DFT results

LaB6 [Pm-3m], +2% [001] uniaxial strain by GGA-PBEsol -> density of states within about 0.2 eV of the Fermi level 0.134 states/eV per atom, energy relative to the unstrained cell 5.820 meV/atom, uniaxial stress, positive in tension 9.177 GPa
ZnCdTe2 [R3m] by PET-OMAD-S (machine-learned potential) -> volume 31.1 Å³ per atom